DFT results

DFT-r2SCAN predicts that Ti3C in Immm, No. 71 has a formation energy from the elements of -0.5 eV atom⁻¹.